Computed values

## wurtzite ZnO, vanadium substitutional on Zn, +1 charge state with 2 unpaired e⁻
r2SCAN results
displacement of V from the lattice site: 0.04 Å